First-principles data

A surface O atom (bonded to 2 Al, and to In of the adsorbate; 0.1 Å above the adsorbate-free surface's top heavy atom) beside reacted InMe3 (split into C2H6In (on O) and CH3 (on Al)) on clean amorphous Al<sub>2</sub>O<sub>3</sub> (surface coverage 0.90 nm⁻²) was studied in r2SCAN+rVV10 (remark: one small patch, and a learned potential made the glass; other products may be lower), where its shortest bond length O-Al equals 1.76 Å, its longest bond length O-Al equals 1.81 Å and its bond length O-In (to the adsorbate) equals 2.26 Å.